First-principles data

r2SCAN meta-GGA predicts that CuPd6V in P4/mmm, tetragonal has a g(EF) of 0.92 per eV per atom.

r2SCAN meta-GGA predicts that Ir2LaP2 in I4/mmm, tetragonal has a g(EF) of 0.35 per eV per atom.

r2SCAN meta-GGA gives AsLaNbO in P4/nmm, tetragonal a g(EF) of 0.32 per eV per atom.

r2SCAN+rVV10 predicts that Bi3Pr5 in P6_3/mcm, hexagonal has a g(EF) of 0.83 per eV per atom.

r2SCAN meta-GGA predicts that PtRh4Zn5 in P4/mmm, tetragonal has a g(EF) of 0.37 per eV per atom.

r2SCAN meta-GGA predicts that AlC4Sc3 in Immm, orthorhombic has a g(EF) of 0.22 per eV per atom.

r2SCAN meta-GGA gives ErGeTi in P4/nmm, tetragonal a g(EF) of 0.39 per eV per atom.

r2SCAN meta-GGA gives Sc4In in I4/m a g(EF) of 0.75 per eV per atom.

r2SCAN meta-GGA predicts that Ca5Pd6Sr in Immm, orthorhombic has a g(EF) of 0.35 per eV per atom.

r2SCAN+rVV10 predicts that GaIrSr2 in R3m, rhombohedral has a g(EF) of 0.60 per eV per atom.

r2SCAN meta-GGA predicts that Au2In3Sc3 in P-62m, hexagonal has a g(EF) of 0.49 per eV per atom.

r2SCAN meta-GGA gives CuMg3Sr in P2_1/m, monoclinic a g(EF) of 0.51 per eV per atom.

r2SCAN+rVV10 gives Ca5Se6Y in C2/m, monoclinic a g(EF) of 0.21 per eV per atom.

r2SCAN meta-GGA gives Ba2Ga12Pt7 in P-6, hexagonal a g(EF) of 0.31 per eV per atom.

r2SCAN meta-GGA gives BaP2Rh5 in Immm, orthorhombic a g(EF) of 0.35 per eV per atom.

r2SCAN meta-GGA gives AcAsO2Ti in Cmcm, orthorhombic a g(EF) of 0.011 per eV per atom.

r2SCAN meta-GGA predicts that Ag2Au6Sn in C2/m has a g(EF) of 0.23 per eV per atom.

r2SCAN meta-GGA predicts that CoGaRhSc in F-43m, cubic has a g(EF) of 0.25 per eV per atom.

r2SCAN meta-GGA gives Cu5Ag2 in I4/mmm a g(EF) of 0.28 per eV per atom.

r2SCAN+rVV10 gives CaCuSrTe3 in Cmcm, orthorhombic a g(EF) of 0.54 per eV per atom.

r2SCAN meta-GGA gives CaPd3Sn in Cmcm, orthorhombic a g(EF) of 0.46 per eV per atom.

r2SCAN+rVV10 gives Pt2AsTe in R3m a g(EF) of 0.38 per eV per atom.

r2SCAN meta-GGA gives HfCoRh4Zn2 in P4/mmm a g(EF) of 0.63 per eV per atom.

r2SCAN meta-GGA gives La7Co2In2 in Cmmm a g(EF) of 1.01 per eV per atom.